Formula & Functional & Remark & Result \\
\hline
the reaction Al(CH3)Br2* → AlBr2* + CH3* on Al-terminated γ-TiAl(110) & harmonic transition-state theory on rev-vdW-DF2 & this method missed its lab check on barriers & log10 of the forward rate constant in s⁻¹ at 200 °C 8.9; log10 of the forward rate constant in s⁻¹ at 300 °C 9.5; log10 of the forward rate constant in s⁻¹ at 400 °C 9.9; log10 of the backward rate constant in site⁻¹ s⁻¹ at 300 °C and unit coverages 11.0; log10 of the reaction probability per incident gas molecule at 300 °C 0.0 \\
surface decomposition of AlBrCl2* to AlBrCl* + Cl* on the Al termination of Al3Ti(110) & harmonic transition-state theory on RPBE//rev-vdW-DF2 & - & log10 of the forward rate constant in s⁻¹ at 200 °C 10.5; log10 of the forward rate constant in s⁻¹ at 300 °C 10.9; log10 of the forward rate constant in s⁻¹ at 400 °C 11.2; log10 of the backward rate constant in site⁻¹ s⁻¹ at 300 °C and unit coverages 11.2; log10 of the reaction probability per incident gas molecule at 300 °C 0.0 \\
*SiH2I → *SiHI + *H on t-WSi2(112) (tetragonal phase, Si-terminated) & harmonic transition-state theory on RPBE//rev-vdW-DF2 & - & log10 of the forward rate constant in s⁻¹ at 200 °C 6.5; log10 of the forward rate constant in s⁻¹ at 300 °C 7.5; log10 of the forward rate constant in s⁻¹ at 400 °C 8.1; log10 of the backward rate constant in site⁻¹ s⁻¹ at 300 °C and unit coverages 5.1 \\
the reaction PH2* → PH* + H* on Si-terminated IrSi(011) (axes b < a < c) & harmonic transition-state theory on rev-vdW-DF2 & this method missed its lab check on barriers & log10 of the forward rate constant in s⁻¹ at 200 °C 7.9; log10 of the forward rate constant in s⁻¹ at 300 °C 8.8; log10 of the forward rate constant in s⁻¹ at 400 °C 9.5; log10 of the backward rate constant in site⁻¹ s⁻¹ at 300 °C and unit coverages 7.1 \\